Simulation summary

Ta2VRh (space group Ama2) by DFT-r2SCAN -> mean interband ε2 from 800 to 2500 nm 62
tetragonal Ir4SiP (space group P4/mmm) by DFT-r2SCAN -> mean interband ε2 from 800 to 2500 nm 17
NbIrSi (space group Pnma) by DFT-r2SCAN -> mean interband ε2 from 800 to 2500 nm 30
tetragonal YMgBi2 (space group P4/nmm) by r²SCAN+rVV10 -> mean interband ε2 from 800 to 2500 nm 21
hexagonal ScNi2Sb (space group P63/mmc) by DFT-r2SCAN -> mean interband ε2 from 800 to 2500 nm 30
Ti4MnCo3 (space group P4/mmm) by DFT-r2SCAN -> mean interband ε2 from 800 to 2500 nm 20
hexagonal Zr3Rh2Ga4 (space group P-6) by DFT-r2SCAN -> mean interband ε2 from 800 to 2500 nm 35
HfZrB3 (space group Cmcm) by DFT-r2SCAN -> mean interband ε2 from 800 to 2500 nm 24
hexagonal ZrNiZn (space group P-62m) by DFT-r2SCAN -> mean interband ε2 from 800 to 2500 nm 34
rhombohedral Ti6TaIn (space group R-3m) by DFT-r2SCAN -> mean interband ε2 from 800 to 2500 nm 37
tetragonal Ta3Mo2Fe (space group P4/mmm) by DFT-r2SCAN -> mean interband ε2 from 800 to 2500 nm 53
hexagonal Sc6CoGa2 (space group P-62m) by DFT-r2SCAN -> mean interband ε2 from 800 to 2500 nm 26
orthorhombic ZrGaSn (space group Cmcm) by DFT-r2SCAN -> mean interband ε2 from 800 to 2500 nm 21
tetragonal Pt5HgP (space group P4/mmm) by DFT-r2SCAN -> mean interband ε2 from 800 to 2500 nm 46
trigonal Zr4CSb2As (space group P-3m1) by DFT-r2SCAN -> mean interband ε2 from 800 to 2500 nm 28
monoclinic Ca2YHfP4 (space group P2/m) by DFT-r2SCAN -> mean interband ε2 from 800 to 2500 nm 12
rhombohedral La4Te3S (space group R-3m) by r²SCAN+rVV10 -> mean interband ε2 from 800 to 2500 nm 20
tetragonal Zr11Sb18 (space group I-42d) by DFT-r2SCAN -> mean interband ε2 from 800 to 2500 nm 32
Li2Ce2Ge3 (space group Cmcm) by DFT-r2SCAN -> mean interband ε2 from 800 to 2500 nm 18
hexagonal Zr4AuC2P (space group P-6m2) by DFT-r2SCAN -> mean interband ε2 from 800 to 2500 nm 39
TiPtCu2Zn (space group P21/m) by DFT-r2SCAN -> mean interband ε2 from 800 to 2500 nm 35
orthorhombic WAl2 (space group Cmcm) by DFT-r2SCAN -> mean interband ε2 from 800 to 2500 nm 16
tetragonal YbRu2Ge2 (space group I4/mmm) by DFT-r2SCAN -> mean interband ε2 from 800 to 2500 nm 25
orthorhombic Pd4Se (space group Fdd2) by DFT-r2SCAN -> mean interband ε2 from 800 to 2500 nm 51
rhombohedral Ti5Al2C2N (space group R-3m) by DFT-r2SCAN -> mean interband ε2 from 800 to 2500 nm 27
tetragonal TaNbW4Mo2 (space group P-4m2) by DFT-r2SCAN -> mean interband ε2 from 800 to 2500 nm 35
trigonal LaScNi2Ge2 (space group P-3m1) by DFT-r2SCAN -> mean interband ε2 from 800 to 2500 nm 19
ε-Cu3Sn (space group Cmcm) by DFT-r2SCAN -> mean interband ε2 from 800 to 2500 nm 20
Ti2InC (space group R-3m) by DFT-r2SCAN -> mean interband ε2 from 800 to 2500 nm 27
tetragonal La2Rh3IrGa4 (space group P-4m2) by DFT-r2SCAN -> mean interband ε2 from 800 to 2500 nm 39
orthorhombic Cr2IrAl2B2 (space group Cmmm) by DFT-r2SCAN -> mean interband ε2 from 800 to 2500 nm 14
orthorhombic La2Ni2Al (space group Immm) by DFT-r2SCAN -> mean interband ε2 from 800 to 2500 nm 42